* wurtzite ZnO, Ir incorporated on the Zn sublattice, total magnetic moment 1 μB for q = +2 and 2 μB for q = +1: r2SCAN mass-weighted displacement ΔQ between charge states +2 and +1 3.64 amu^½ Å, ΔR_max between charge states +2 and +1 0.21 Å
* zinc-blende ZnSe (space group F-43m), Cr on Zn's site, net spin 3 μB at charge +1 and 4 μB at charge 0: r2SCAN mass-weighted displacement ΔQ between charge states +1 and 0 3.07 amu^½ Å, ΔR_max between charge states +1 and 0 0.16 Å
* α-quartz SiO2 (space group P3221), As on Si's site next to C on O's site, net spin 2 μB at charge +3 and 1 μB at charge +2, in a metastable form at charge +2: r2SCAN (remark: it has rearranged away from the named sites; one charge is never the lowest (negative U); the same atoms are lower as another defect; the spin is unsure; the pair isn't bound at some charges; an unsure charge correction) mass-weighted displacement ΔQ between charge states +3 and +2 3.60 amu^½ Å, ΔR_max between charge states +3 and +2 0.35 Å
* MgO (space group Fm-3m, no. 225), Cd incorporated on the Mg sublattice, total magnetic moment 1 μB for q = +1 and 0 μB for q = 0: HISS mass-weighted displacement ΔQ between charge states +1 and 0 1.03 amu^½ Å, ΔR_max between charge states +1 and 0 0.09 Å
* InGaZnO4 (space group P2/m), Zn on Ga's site next to a vacancy of Ga, with its cations ordered, net spin 0 μB at charge -2 and 1 μB at charge -3, in a metastable form at charge -2: HSE06 (remark: one charge is never the lowest (negative U); may be a broken-symmetry spin state; the pair isn't bound at some charges) mass-weighted displacement ΔQ between charge states -2 and -3 4.50 amu^½ Å, ΔR_max between charge states -2 and -3 0.32 Å
* 2H-AlN, S incorporated on the N sublattice neighboring a vacancy on the Al sublattice, total magnetic moment 3 μB for q = +1 and 2 μB for q = 0: HISS (remark: the spin is unsure) mass-weighted displacement ΔQ between charge states +1 and 0 1.18 amu^½ Å, ΔR_max between charge states +1 and 0 0.11 Å
* A-type La2O3, Bi incorporated on the La sublattice, net magnetization 0 μB (q = 0), 1 μB (q = -1), metastable geometry for q = 0: DD-r²SCAN (remark: one charge is never the lowest (negative U)) mass-weighted displacement ΔQ between charge states 0 and -1 5.10 amu^½ Å, ΔR_max between charge states 0 and -1 0.31 Å
* a Ga vacancy near the interface of Al2O3 on Ga-terminated GaAs(001), 0.8 Å into the GaAs from interface 1, the upper cation-terminated (001) face of GaAs against Al2O3, at a site bonded to 2 As + 2 O: HSE06 (remark: one site in one model; includes a wider rearrangement of the stack; not converged with the cell's size; this method missed its lab check; includes rebonding) mass-weighted displacement ΔQ between charge states +1 and -1 20.0 amu^½ Å
* zinc-blende GaP, interstitial Ga, total magnetic moment 0 μB for q = +3 and 1 μB for q = +2: HSE06 mass-weighted displacement ΔQ between charge states +3 and +2 1.02 amu^½ Å, ΔR_max between charge states +3 and +2 0.05 Å
* near-interface oxygen vacancy in the Al2O3/In-terminated InP(001) stack, 3.3 Å into the amorphous Al2O3 from interface 2, the lower cation-terminated (001) face of InP against Al2O3, at a site bonded to 3 Al: HSE06 (remark: one site in one model; one charge is only metastable; a nearby site is lower; a lower state of another sort isn't counted; includes a wider rearrangement of the stack; a lower structure may be missing; this method missed its lab check; includes rebonding) mass-weighted displacement ΔQ between charge states +2 and +1 14.3 amu^½ Å
* 4H-SiC, P incorporated on the C sublattice neighboring Ti incorporated on the Si sublattice, on the quasi-cubic site of C and the quasi-cubic site of Si, net spin 0 μB at charge +1 and 1 μB at charge 0: r2SCAN mass-weighted displacement ΔQ between charge states +1 and 0 0.76 amu^½ Å, ΔR_max between charge states +1 and 0 0.08 Å
* wurtzite GaN, Mn incorporated on the Ga sublattice neighboring a vacancy on the N sublattice, total magnetic moment 4 μB for q = +3 and 3 μB for q = +2: r2SCAN (remark: the spin is unsure; one charge would lose its carrier to a band) mass-weighted displacement ΔQ between charge states +3 and +2 3.74 amu^½ Å, ΔR_max between charge states +3 and +2 0.25 Å
* beta-Ga2O3, Ti incorporated on the Ga sublattice neighboring a H interstitial defect, 6-fold O-coordinated Ga site, mean distance 2.00 Å, total magnetic moment 0 μB for q = +2 and 1 μB for q = +1, metastable configuration for q = +1: HSE06 (remark: the pair isn't bound at some charges) mass-weighted displacement ΔQ between charge states +2 and +1 1.54 amu^½ Å, ΔR_max between charge states +2 and +1 0.12 Å
* Si-I, substitutional Zn atom neighboring a C interstitial defect, total magnetic moment 1 μB for q = +1 and 0 μB for q = 0: HISS (remark: it has rearranged away from the named sites; the same atoms are lower as another defect) mass-weighted displacement ΔQ between charge states +1 and 0 4.62 amu^½ Å, ΔR_max between charge states +1 and 0 0.49 Å
* ordered Hf0.5Zr0.5O2 (space group Pc, no. 7), N incorporated on the O sublattice, O site, 2 Hf + 2 Zr neighbours at a mean 2.19 Å, net moment 1 μB at charge 0 and 0 μB at charge -1, metastable form at charge 0: HISS (remark: one charge is never the lowest (negative U)) mass-weighted displacement ΔQ between charge states 0 and -1 3.02 amu^½ Å, ΔR_max between charge states 0 and -1 0.13 Å
* rutile SnO2, Cu incorporated on the Sn sublattice, total magnetic moment 3 μB for q = 0 and 2 μB for q = -1: HISS (remark: the spin is unsure) mass-weighted displacement ΔQ between charge states 0 and -1 2.90 amu^½ Å, ΔR_max between charge states 0 and -1 0.16 Å
* zircon-type ZrSiO4, vacancy on the Zr sublattice, total magnetic moment 1 μB for q = -3 and 0 μB for q = -4: r2SCAN (remark: one charge is never the lowest (negative U)) mass-weighted displacement ΔQ between charge states -3 and -4 1.67 amu^½ Å, ΔR_max between charge states -3 and -4 0.10 Å
* missing O atom near the interface of a GeO2 film on Ge(001), 2.7 Å deep in the a-GeO2 layer measured from interface 1, bonded to 2 Ge: HSE06 (remark: one site in one model; one charge is only metastable; includes a wider rearrangement of the stack; its rebonding leaves an atom further out short of a bond; not converged with the cell's size; this method missed its lab check; includes rebonding) mass-weighted displacement ΔQ between charge states 0 and -2 26.8 amu^½ Å
* sapphire (Al2O3), Tc incorporated on the Al sublattice, total magnetic moment 1 μB for q = +3 and 2 μB for q = +2: r2SCAN (remark: one charge would lose its carrier to a band) mass-weighted displacement ΔQ between charge states +3 and +2 0.99 amu^½ Å, ΔR_max between charge states +3 and +2 0.11 Å
* BN (space group F-43m), interstitial H, net spin 0 μB at charge +1 and 1 μB at charge 0: r2SCAN mass-weighted displacement ΔQ between charge states +1 and 0 0.86 amu^½ Å, ΔR_max between charge states +1 and 0 0.46 Å
* H interstitial near the Si3N4/GaN(1-100) interface, 0.0 Å into GaN from interface 2, bonded to 1 N in charge state +1 and to 1 Si in charge state -1: HSE06 (remark: one site in one model; one charge is only metastable; its depth differs with its charge; this method missed its lab check; includes rebonding) mass-weighted displacement ΔQ between charge states +1 and -1 5.6 amu^½ Å
* 2H-WS2 (space group P63/mmc, no. 194), vacancy on the W sublattice, total magnetic moment 1 μB for q = -1 and 2 μB for q = -2: r2SCAN (remark: the spin is unsure; an unsure charge correction) mass-weighted displacement ΔQ between charge states -1 and -2 1.10 amu^½ Å, ΔR_max between charge states -1 and -2 0.04 Å
* C-type Y2O3, Ge incorporated on the Y sublattice, yttrium site having 6 oxygen neighbours, mean distance 2.28 Å, excess of spin-up over spin-down worth 1 μB at charge -2 and 0 μB at charge -3: HISS mass-weighted displacement ΔQ between charge states -2 and -3 2.13 amu^½ Å, ΔR_max between charge states -2 and -3 0.12 Å
* V_Si near the interface of SiO2 on strain-relaxed Si0.5Ge0.5(001), distance into Si0.5Ge0.5 from interface 2: 4.9 Å, first coordination shell of 2 Ge and 2 Si: HSE06 (remark: one site in one model; the defect moves or rebonds away from this site; its rebonding leaves an atom further out short of a bond; this method missed its lab check; includes rebonding) mass-weighted displacement ΔQ between charge states 0 and -2 19.2 amu^½ Å
* Si2N2O (space group Cmc21), N on O's site, net spin 1 μB at charge 0 and 0 μB at charge -1: DD-r²SCAN mass-weighted displacement ΔQ between charge states 0 and -1 1.46 amu^½ Å, ΔR_max between charge states 0 and -1 0.23 Å
* Zn_Hf defect near the interface between amorphous HfO2 and the amorphous InGaZnO4 beneath it, 5.5 Å deep in the a-HfO2 layer measured from interface 2, bonded to 7 O: HSE06 (remark: one site in one model; a metastable level; involves a charge at which the stack's own anions bond to each other; this method missed its lab check; includes rebonding) mass-weighted displacement ΔQ between charge states 0 and -1 13.8 amu^½ Å
* monoclinic ZrO2 (space group P21/c, no. 14), Sr incorporated on the Zr sublattice, total magnetic moment 1 μB for q = -1 and 0 μB for q = -2: HSE06 (remark: one charge is never the lowest (negative U)) mass-weighted displacement ΔQ between charge states -1 and -2 2.98 amu^½ Å, ΔR_max between charge states -1 and -2 0.29 Å
* zinc-blende ZnS (space group F-43m, no. 216), Ti incorporated on the Zn sublattice, total magnetic moment 1 μB for q = +1 and 2 μB for q = 0: DD-r²SCAN mass-weighted displacement ΔQ between charge states +1 and 0 1.69 amu^½ Å, ΔR_max between charge states +1 and 0 0.09 Å
* tetragonal SrTiO3 (space group I4/mcm, no. 140), Zn incorporated on the Ti sublattice, total magnetic moment 1 μB for q = -1 and 0 μB for q = -2: HISS (remark: one charge is never the lowest (negative U); depends on the cell's size; may include a distortion of the host itself) mass-weighted displacement ΔQ between charge states -1 and -2 3.81 amu^½ Å, ΔR_max between charge states -1 and -2 0.20 Å
* zinc-blende AlAs (space group F-43m), Al on As's site, net spin 2 μB at charge +2 and 3 μB at charge +1: HISS (remark: one charge is never the lowest (negative U)) mass-weighted displacement ΔQ between charge states +2 and +1 3.75 amu^½ Å, ΔR_max between charge states +2 and +1 0.59 Å
* bixbyite In2O3 (space group Ia-3, no. 206), Zn incorporated on the In sublattice neighboring a vacancy on the In sublattice, 6-fold O-coordinated In site (mean distance 2.18 Å) and 6-fold O-coordinated In site (mean distance 2.19 Å), total magnetic moment 3 μB for q = +1 and 2 μB for q = 0: r2SCAN (remark: the same atoms are lower as another defect; the spin is unsure) mass-weighted displacement ΔQ between charge states +1 and 0 1.97 amu^½ Å, ΔR_max between charge states +1 and 0 0.36 Å
* zinc-blende GaAs, Au interstitial defect, net magnetization 1 μB (q = 0), 0 μB (q = -1), metastable geometry for q = -1: DD-r²SCAN (remark: one charge is never the lowest (negative U)) mass-weighted displacement ΔQ between charge states 0 and -1 5.46 amu^½ Å, ΔR_max between charge states 0 and -1 0.40 Å